Computed values

With r²SCAN, we obtain for an intact N$_{2}$ molecule in the interstitial space of amorphous In–Ga–Zn oxide (In/Ga/Zn = 2/2/1) (charge: 0, species: N$_{2}$ molecule, metal–N bonds: none) (remark: a learned potential made the glass; a lower form exists) a N-N bond length of 1.098 Å and a highest harmonic wavenumber of the defect's atoms, with the host held of 2347 cm-1.